First-principles data

## Mo6 Ti1 (No. 69), (1 0 0) surface, 6.3 Å film
MACE-MPA-0 (machine-learned potential) results
E_surf: 3.00 J m⁻²

## scheelite-type barium molybdate(VI), Lu_Mo, 1 in 4
PBEsol results
c-axis lattice parameter: 12.56 Å
average distance from the dopant site to its 4 nearest neighbors: 2.105 Å
relative change in mean atomic volume: -0.176 %

## P4 W1 (No. 15)
mBEEF results
DOS within ~0.4 eV of EF: 0.115 states/eV per atom

## tetragonal double perovskite strontium zinc tungstate, (1 0 0) surface, 5.5 Å film
r2SCAN results
electron affinity: 1.72 eV

## Ca1 Cu1 Ir1 La1 (No. 38), (1 1 0) surface, 8.6 Å film
r2SCAN results
E_surf: 0.89 J m⁻²

## Ir5 Ru1 (No. 65), v_Ru×, 36-atom cell, Ru-rich
SevenNet-0 (machine-learned potential) results
formation energy: 1.47 eV

## Mn1 Rh1 Se4 (No. 10), atomically thin sheet, 1 layer
HSE06 results
calculated VBM–CBM gap: 0.00 eV

## Ir1 Sn1 Zr1 (No. 62)
MS-PBEl results
remark: doubtful: it includes the strain energy of another functional's geometry
E_form: -0.66 eV per atom

## RhPdNi2Ge2 (P4mm), neutral Pd-on-Ge antisite (next to 4 Ni, 4 Pd and 1 Rh), 24-atom cell, from the pure elements
PBEsol results
formation energy: 3.09 eV

## Ag1 Ni1 Pt4 (No. 123), (1 1 0) surface, 3.9 Å film
BEEF-vdW results
WF: 5.62 eV

## Ni1 O6 Ru1 Sr1 (No. 149), (112̄0) surface, 5.0 Å film
SevenNet-l3i5 (machine-learned potential) results
E_surf: 0.63 J m⁻²

## In2 Sb2 Se1 Te5 (No. 8), Inᵢ×, 30-atom cell
HSE06+D3(BJ) results
DOS within ~0.4 eV of EF: 0.255 states/eV per atom